When a Si vacancy near the interface of SiO2 on Si0.75Ge0.25(110) strained to Si (2.9 Å into the Si0.75Ge0.25 from interface 1, at a site bonded to 2 Ge + 2 Si) is calculated with HSE06 (remark: one site in one model; a metastable level; includes a wider rearrangement of the stack; the carrier is trapped on other atoms nearby; its rebonding leaves an atom further out short of a bond; not converged with the cell's size; this method missed its lab check), the E_t − E_v (0/-1), Si0.75Ge0.25 is 0.78 eV, the thermodynamic transition level (0/-1), energy below the conduction band edge of Si0.75Ge0.25 is 0.11 eV, the 0/-1 trap level above the valence band edge of amorphous SiO2 is 4.60 eV and the depth of the (0/-1) defect level below the conduction band edge of amorphous SiO2 is 2.87 eV.